DFT results

disilicon dinitride oxide (Si2N2O) in Cmc2_1, no. 36, P interstitial migration, path: the lowest for long-range travel along one line, charge +1 | DFT-PBEsol (remark: not checked against measurements) | minimum eigenvalue of ΔPij = Pij(saddle) − ⟨Pij(ground state)⟩, averaged over orientations, P being the elastic dipole tensor (positive for expansion): -6.0 eV | second-largest eigenvalue of the migration dipole tensor P_sad − ⟨Pgs⟩, ground state averaged over its orientations, positive sign for dilation: 0.7 eV | largest eigenvalue of ΔPij = Pij(saddle) − ⟨Pij(ground state)⟩ averaged over orientations (positive for lattice expansion): 6.1 eV